Computed values

Q: What does PBEsol give for a 2D sheet of HfPtS$_{2}$Te$_{2}$ (+3% in-plane uniaxial strain perpendicular to the shortest lattice vector)?
A: The lattice parameter a is 3.729 Å, the b lattice parameter is 6.306 Å, the average distance from each atom to its closest neighbor is 2.522 Å, the vertical height h between the lowest and highest atoms is 3.220 Å, the maximum first-shell Te–neighbour separation r$_{max}$ is 2.876 Å and the in-plane lateral strain is -0.142 %.